Calculated properties

Within HSE06, the Ca_{Ga}–Si_{Ga} pair in wurtzite GaN (P63mc) (charge +1, spin 1/2, about C1 symmetry, nucleus: N with 3 Ga at 1.96 to 1.98 Å and 1 Ca at 2.26 Å, with the most spin) is found to have a ¹⁴N HFC principal value Aii (lowest in magnitude) of -7.80 MHz, a ¹⁴N A-tensor eigenvalue of intermediate magnitude of -7.86 MHz, a principal ¹⁴N hyperfine coupling constant of largest magnitude of 100 MHz and a part of the ¹⁴N hyperfine constant a_iso due to core-electron spin polarization of -36.7 MHz.